orthorhombic ordered Sn0.125Ge0.25Si0.625 [Pmm2, #25], biaxially strained by -2.4% in the (100) plane by HSE06 -> theoretical band gap 0.43 eV